Computed values

lutetium niobate in Cmcm / MVS (remark: doubtful) / reciprocal of the direction-averaged inverse hole effective mass 2.168 m0
stannite SnAg₂ZnTe₄ / r²SCAN+rVV10 / volume 31.6 Å3/atom
rubidium telluride in P4/nmm / DFT-PBEsol (remark: without LO-TO splitting) / highest phonon wavenumber at q = 0 (without LO–TO splitting) 104 cm^-1
LaAuGa6 in P4/mmm / DFT-PBEsol / volume 19.3 Å3/atom
Ni₉Mo₂Ti in Fmmm / r²SCAN+rVV10 / density of states within about 0.4 eV of the Fermi energy 0.642 states/eV per atom
Ni₁₀MoCr in I4/mmm / r²SCAN+rVV10 (remark: doubtful: it includes the strain energy of another functional's geometry) / formation energy from the elements 0.04 eV/atom
Hg3SnSeTe3 in P4/mmm, on the lattice of Pb3SnSeTe3 / SCAN / density of states within about 0.2 eV of the Fermi energy 0.560 states/eV per atom
ReV₃ in Cmmm / DFT (r2SCAN) / volume 13.5 Å3/atom
L12 Pd₃Ti in Pm3̄m, biaxially strained by +1.5% in the (111) plane, cell otherwise fixed / DFT (r2SCAN) / average Fermi velocity 2.163 10⁵ m/s / energy relative to the unstrained structure 9.308 meV atom⁻¹ / average in-plane stress (tensile positive) 6.455 GPa
NiTi₂ in I4/mmm / MS2 (remark: doubtful: it includes the strain energy of another functional's geometry) / formation energy from the elements -0.28 eV/atom [experiment: NiTi2 (Fd-3m): formation enthalpy -83.68 kJ/mol (298 K)]
ordered Sr₀.₅Ca₀.₅ScAsO in Pm / MACE-MPA-0 (machine-learned potential) / formation energy from the elements -2.15 eV/atom
ordered Sn₀.₂₅Ge₀.₇₅ in P4̄m2 / DFT (r2SCAN) / formation energy from the elements 0.05 eV/atom